Simulation summary

formula  space group  system  functional  remark  result  lab value
Al$_3$As$_2$Sb  P3m1  neutral aluminum vacancy defect (next to 4 As), 24 atoms per supercell, pure elements as reference  MACE-MPA-0 (machine-learned potential)  -  ΔE$_f$ 3.1 eV  -
Al₄TeSSe₂  No. 156  -  r2SCAN+D4  -  m$_h$* (harmonic average over directions) 0.322 m₀; modulus of rigidity (Hill average) 17.50 GPa; Hill-averaged Young's modulus 43.55 GPa; Γ-point frequency of the computational cell's topmost phonon branch 463.3 cm⁻¹; ΔH$_{mix}$ relative to Al$_2$TeSe (P$\bar{6}$m2) and Al$_2$SSe (P$\bar{6}$m2) 23.62 meV atom⁻¹  -
TaNbAsP  Imm2  -  PBEsol  -  DOS within ~0.4 eV of E$_F$ 0.213 states/eV per atom  -
w-BN  P6$_3$mc  -  LDA  -  calculated largest gap near E$_F$ 5.081 eV; calculated energy separation between the highest filled and lowest empty states 5.081 eV  BN (phase not stated): band gap = 6.4 eV (300 K, indirect)
MgF2  Imma  -  PBE  -  lattice parameter along the a axis 3.905 Å; b lattice parameter 6.390 Å; cell parameter along the c axis 8.957 Å  -
cubic La2O3  Ia-3  -  r2SCAN  -  lattice parameter along the a axis 11.38 Å  a = 11.38 Å (bixbyite type)
CdZnTe2  P3m1  (11-20) surface, 4.5 Å film  HSE06@PBE  -  ionization potential 6.1 eV  -
Ag3Cu3AlSn  Pm  neutral Sn vacancy, 32-atom cell  PBEsol  -  DOS within ~0.4 eV of E$_F$ 0.310 states/eV per atom  -
MnFe  Pm$\bar{3}$m  zinc on the manganese site, 12.5% Zn-doped  PBE  -  DOS within ~0.4 eV of E$_F$ 1.382 states/eV per atom; spin polarisation near the Fermi level 48.92 %; total spin magnetic moment of the cell 19.96 μ_B; largest local magnetic moment (spin contribution) 1.704 μ_B  -
CrMn$_2$Se$_3$ (100)  Immm  thickness t = 3.7 Å  PBEsol  -  DOS within ~0.2 eV of E$_F$ 0.418 states/eV per atom; spin polarisation near the Fermi level 19.84 %; largest local magnetic moment (spin contribution) 4.058 μ_B  -
MoSeS  Pm  -  GFN1-xTB (tight binding)  doubtful: it relaxed to a cell whose proportions differ from the given one's by over 8%  ΔH$_{mix}$ relative to MoS$_2$ (R3m) and MoSe$_2$ (R3m) -21.05 meV atom⁻¹  -
NbSi$_2$C$_3$ (11$\bar{2}$0)  P3m1  thickness t = 9.4 Å  r2SCAN  -  work function 4.1 eV  -
Ca$_6$O$_4$SeS  P$\bar{3}$m1  -  PBEsol  -  lattice parameter along the a axis 3.581 Å; cell parameter along the c axis 17.87 Å  -
Al$_2$InGa$_3$As$_6$  P31m  -  GFN1-xTB (tight binding)  -  atomic volume 23 Å³ per atom  -
SiH  P$\bar{3}$m1  nanosheet, thickness 1 layer  PBE0@PBE  -  conduction band minimum below the vacuum level 2.3 eV  -
C15 YIr2  Fd-3m  Ag substituting for Ir, 1 in 16  PBEsol  -  DOS within ~0.4 eV of E$_F$ 0.688 states/eV per atom  -
Ta2VC3  Immm  (001) surface, 18.3 Å film  PBE  -  DOS within ~0.2 eV of E$_F$ 0.512 states/eV per atom  -
RhCuAl$_2$  C2/m  -  PBEsol  -  lattice parameter along the a axis 8.219 Å; b lattice parameter 2.853 Å; cell parameter along the c axis 4.710 Å; ρ 6.785 g cm⁻³; average nearest-neighbor distance 2.558 Å; β angle of the conventional unit cell 102.3 degrees  -
AuCa₂N  P2₁/m  neutral V_Ca defect (4-fold site), 32 atoms/cell  PBEsol  -  mean radial shift ⟨Δr⟩ of the defect's first neighbours (negative if inward) 0.208 Å; maximum host-atom displacement 0.307 Å  -
Ga2AlP3  P3m1  neutral F interstitial, 24-atom cell, from the pure elements  PBEsol+D3  doubtful: it includes the strain energy of another functional's geometry  ΔE$_f$ -1.9 eV  -
Fe3Sn  Fm-3m  (110) surface, 8.4 Å film  r2SCAN  -  DOS within ~0.2 eV of E$_F$ 0.795 states/eV per atom; spin polarisation near the Fermi level -49.15 %; largest local magnetic moment (spin contribution) 2.877 μ_B  -
AgAl4  C2/m  -  PET-MAD-S 1.6 (machine-learned potential)  -  atomic volume 16 Å³ per atom  -
Tl$_5$RbCl$_5$Br  Pmmm  neutral chlorine vacancy defect (site 1 of 3), 24-atom host supercell  PBE  doubtful  total spin magnetic moment of the cell 0.111 μ_B; largest local magnetic moment (spin contribution) 0.006 μ_B  -
Mg2SnSiN4  I-4  -  PET-OMAD-S (machine-learned potential)  -  formation energy from the elements -0.8 eV/atom  -